Computed values

Compound; Symmetry; Case; expt.; Functional; Theoretical band gap [eV]
triclinic C14N2H6SeS; P1; -; -; optB88-vdW; 1.50
monoclinic InGaSe3; P21/m; isolated sheet, thickness 1 layer; -; HSE06+D3(BJ); 1.94
tetragonal Nb5IrRh4; P4/mmm; (101) surface plane, film thickness 11.2 Å; -; HISS; 0.00
orthorhombic Ag2Zn4AlGaO8; Amm2; -; -; HSE; 1.74
hexagonal Hf6HgBi2; P-62m; -; -; HSE; 0.00
hexagonal Be2Ru; P63/mmc; (10-10) surface plane, film thickness 7.5 Å; bulk Be2Ru (phase not stated): band gap 0 eV (a metal, no gap); HSE; 0.00
Ti6Cu4In3Pb3; Amm2; -; -; HISS; 0.00
SrSnS2; P21/m; (010) surface, 6.2 Å film; -; GW (G0W0@r2SCAN); 2.13
hexagonal IrCu3; P63/mmc; (10-10) surface plane, film thickness 9.0 Å; -; HSE; 0.00
Ca2VIr3; P63/mmc; (10-10) surface, 14.2 Å film; -; HSE; 0.00
rhombohedral Ag2TcBr6; R-3; isolated sheet, thickness 1 layer; -; HSE; 0.00
VMo3; -; (010) film, about 9 Å thick ({110} on the underlying cubic axes), with Nb for the outermost V; -; vdW-DF3-opt2; 0.00
monoclinic Fe8Co2Si; C2/m; (100) surface plane, film thickness 13.7 Å; -; HISS; 0.00
orthorhombic Pt2Cu; Pnma; (001) surface plane, film thickness 16.2 Å; -; HSE; 0.00
orthorhombic BaCaAl4Se4Te4; C222; -; -; HSE; 2.87
Cs2ZnCl3F2; Amm2; -; -; r²SCAN; 0.00
Ta2TiPt2Se10; Cm; sheet, 2 layers; -; HSE06+D3(BJ); 0.00
tetragonal Hf2TiSi2; P4/mbm; (101) surface plane, film thickness 11.3 Å; -; HSEsol; 0.00
monoclinic Ga4Te2SeS; Pm; -; -; HSE06+D3; 1.20
monoclinic Rb4NiO4; C2/m; (010) surface plane, film thickness 6.3 Å; -; HSE; 1.56
L12 MnPd3; Pm-3m; (111) surface, 4.4 Å film; -; HSE; 0.00
tetragonal Mg8Ga; I4/mmm; (001) surface plane, film thickness 4.4 Å; -; HSE; 0.00
orthorhombic GeSi3; Pmmn; (001) surface plane, film thickness: 5.5 Å, termination: H; -; r²SCAN; 2.24
monoclinic RhNbO4; P2/c; -; -; HSE; 2.00